DFT results

HISS predicts that the (001) surface of potassium tetraiodoaurate (KAuI4) (space group P21/c) (20.3 Å film) (remark: doubtful: it includes the strain energy of another functional's geometry) has an E_surf of 0.09 J/m2. r2SCAN+SOC gives the (101) surface of WRh3Al2 (space group P4/mmm) (11.0 Å film) (remark: doubtful: it includes the strain energy of another functional's geometry) an E_surf of 2.62 J/m2.